Compound & Symmetry & System & expt. & Functional & Remark & Calculated smallest direct gap [eV] \\
\hline
In₃ScO₆ & R3, #146 & at the lattice parameters of YIn₃O₆ & - & HLE16 & - & 2.902 \\
Pb₂HfGeO₈ & Immm, #71 & at the lattice parameters of HfSn₂GeO₈ & - & HSE06 & - & 2.537 \\
Cu₃SbS₄ & I-42m, #121 & at the lattice parameters of Cu₃SbSe₄ & unstrained Cu3SbS4 (famatinite, I-42m): band gap = 0.74 eV (298 K) & HISS & doubtful & 0.591 \\
HgAg₂SiSe₄ & I-42m, #121 & - & - & r2SCAN50 & - & 3.299 \\